[DD-RSH-CAM] Ge-I, substitutional Ag (Ag_Ge) (remark: an unsure finite-size correction; unreliable, as a larger cell changes the relaxation energy greatly; this method missed its lab check on levels): avg. phonon energy (e⁻ capture at q = 0) = 23 meV
[DD-RSH-CAM] diamond cubic Si (space group Fd-3m), Ir on Si's site (remark: unreliable, as a larger cell changes the relaxation energy greatly): mean energy of the phonons coupled to hole capture by a centre of charge 0 = 36 meV
[r2SCAN with HSE06 band edges] zinc blende GeSi, Pd dopant on a Si site (Pd_Si) (remark: unreliable, as a larger cell changes the relaxation energy greatly): mean energy of the phonons coupled to hole capture by a centre of charge -1 = 30 meV
[hybrid DFT (HSE06)] zinc blende InP (space group F-43m), C dopant on an In site (C_In) (remark: unreliable, as a larger cell changes the relaxation energy greatly; this method missed its lab check on levels): mean energy of the phonons coupled to hole capture by a centre of charge 0 = 18 meV
[r2SCAN with HSE06 band edges] zinc-blende GaAs (space group F-43m), Rh on Ga's site (remark: unreliable, as a larger cell changes the relaxation energy greatly): mean energy of the phonons coupled to hole capture by a centre of charge -1 = 21 meV
[r2SCAN with HSE06 band edges] zinc-blende BP (space group F-43m), Cl on P's site (remark: unreliable, as a larger cell changes the relaxation energy greatly): avg. phonon energy (e⁻ capture at q = +2) = 58 meV
[hybrid DFT (HSE06)] 3R-MoS2, Cl dopant on a S site (Cl_S), site 3a, first coordination shell 3 × Mo, average site–Mo distance 2.40 Å (remark: unreliable, as a larger cell changes the relaxation energy greatly; this method missed its lab check on levels): mean energy of the phonons coupled to hole capture by a centre of charge 0 = 32 meV
[r2SCAN+rVV10 with HSE06 band edges] 2H-WS2 (space group P63/mmc), Pd dopant on a W site (Pd_W) (remark: unreliable, as a larger cell changes the relaxation energy greatly): avg. phonon energy (e⁻ capture at q = 0) = 21 meV
[r2SCAN with HSE06 band edges] GeSi3 (space group P-4m2), Y dopant on a Si site (Y_Si), ordered alloy, Wyckoff 2g, site coordination 2 Si + 2 Ge, d_avg = 2.38 Å (remark: a charge may not be stable; unreliable, as a larger cell changes the relaxation energy greatly; this method missed its lab check on levels): avg. phonon energy (e⁻ capture at q = 0) = 15 meV